Simulation summary

Al5P3Sb2 (space group Imm2); r²SCAN; directionally averaged hole effective mass (harmonic mean) 0.310 m_e
monoclinic Mo₂HfTaC₂N₂ (space group C2/m); r2SCAN+rVV10 (remark: doubtful: it includes the strain energy of another functional's geometry); heat of formation -0.70 eV atom⁻¹
monoclinic LiSbS (space group P2₁/m), (010) surface, t_film = 19.6 Å; HISS+SOC; theoretical bandgap 0.00 eV
ScV2 (space group I4/mmm); r²SCAN; atomic volume 16.8 Å³ per atom
monoclinic BaSrSn₃O₈ (space group Cm); PBEsol+D3; heat of formation -2.32 eV atom⁻¹
Al7P5As2 (space group R3m), neutral Al interstitial, 56-atom cell; DD-r2SCANH; theoretical largest gap near EF 0.599 eV; theoretical ε(lowest unoccupied) − ε(highest occupied) 0.000 eV
γ′-TiCo₃, W substitutional on Ti, 1 out of 8; r²SCAN (remark: doubtful); D(E) averaged from about 0.4 eV below to about 0.4 eV above EF 0.771 states/eV per atom; electron spin polarization in an energy window around EF -82.15 %; total magnetization of the cell 20.95 μ_B; maximum spin magnetic moment on a single atom 1.242 μ_B
Sr3Nb2O7 (space group I4/mmm), V substituting for Nb, 1 in 4; HSE; D(E) averaged from about 0.4 eV below to about 0.4 eV above EF 0.096 states/eV per atom; electron spin polarization in an energy window around EF -13.20 %; total magnetization of the cell 3.167 μ_B; maximum spin magnetic moment on a single atom 2.136 μ_B
monoclinic Pb₂SeTe (space group P2/m), (110) surface, t_film = 7.7 Å; GGA-PBEsol; surface formation energy 0.41 J m-2
Sc2Ir6B (space group Fm-3m), (111) surface, 4.6 Å film; r²SCAN; surface formation energy 2.46 J m-2
cubic Mg₄Pt₄Zn₃In (space group P4̄3m); GGA-PBEsol; theoretical bandgap 0.00 eV
tetragonal SrAgCu (space group I4̄m2), Pd substitutional on Cu, 1 out of 10; MACE-MPA-0 (machine-learned potential); substitution energy -0.82 eV
tetragonal Mo₂RhPt (space group P4/mmm), neutral Pt-on-Rh antisite defect, supercell of 32 atoms; r²SCAN; D(E) averaged from about 0.4 eV below to about 0.4 eV above EF 0.705 states/eV per atom
tetragonal Al₂Se₃ (space group I4₁md), neutral vacant Se site (2-fold site), 30-atom supercell, Al-rich conditions; MS1 (remark: doubtful: it includes the strain energy of another functional's geometry); defect formation enthalpy ΔHf 1.67 eV
hexagonal Mg₃PtPd₂Zn₃ (space group P6̄2m), Sn substitutional on Zn, 1 out of 9; GGA-PBEsol; substitution energy -0.09 eV
monoclinic RbLiZnO₂ (space group C2/m), (110) surface, t_film = 12.7 Å; GGA-PBEsol; theoretical smallest direct gap 1.754 eV
hexagonal WCo (space group P6₃/mmc), Ni substitutional on Co, 1 out of 18; SOGGA; substitution energy 0.13 eV
hexagonal Hf₄AuGaN₂ (space group P6̄m2), Al substitutional on Ga, 1 out of 4; GGA-PBEsol; D(E) averaged from about 0.4 eV below to about 0.4 eV above EF 0.389 states/eV per atom
V4Rh4Co (space group I4/mmm), (001) surface, 3.6 Å film; HISS; theoretical bandgap 0.00 eV
rhombohedral PtCu₃Al (space group R3m), neutral vacant Pt site, 35-atom supercell, referenced to the pure elements; GAM (remark: doubtful: it includes the strain energy of another functional's geometry); defect formation enthalpy ΔHf 1.56 eV
tetragonal SrMgAgSn₂ (space group I4̄m2), (100) surface, t_film = 11.5 Å; PET-OMAD-S (machine-learned potential); surface formation energy 0.74 J m-2
ScIn2AlN4 (space group R-3m); RS-DDH; theoretical largest gap near EF 2.700 eV; theoretical ε(lowest unoccupied) − ε(highest occupied) 2.700 eV
trigonal Sn₃PtS₄Se₄ (space group P3m1), neutral Sn-on-Se antisite defect (site 4 of 4), supercell of 48 atoms; rVV10; mean outward relaxation of the nearest neighbours around the defect 0.121 angstrom; maximum host-atom displacement 0.507 angstrom
tetragonal Ca₂Ru₂O₇ (space group I4₁/amd), Zn substitutional on Ru, 1 out of 8; r²SCAN; substitution energy 1.55 eV